Computed values

Formula & Space group & Case & Method & Remark & Result \\
\hline
SiOCH model surface of methylated a-SiO$_2$ (2.8 Si-CH$_3$/nm², 1.4 OH/nm²) & - & H2O adsorbed on a full inhibitor layer of bis(dimethylamino)dimethylsilane (bound by SiMe2(NMe2)2 + H* → SiC4H12N* + C2H7N; 0.7 per nm²), cell footprint 1.45 nm² & ωB97M-V//r2SCAN+rVV10 & r2SCAN+rVV10 missed its lab check on layers' densities and losses; one patch of a glass that a learned potential made; the slab may have a lower form & molecular adsorption energy (negative if bound) -0.31 eV \\
IGZO & R3m, no. 160 & cobalt-for-gallium substitution (CoGa), ordered host lattice, charge-neutral defect, N↑ − N↓ = 2 & r2SCAN meta-GGA & - & on-site force constant of Co (softest direction) 18.5 eV/Å²; on-site force constant of Co (intermediate direction) 18.5 eV/Å²; on-site force constant of Co (stiffest direction) 24.5 eV/Å² \\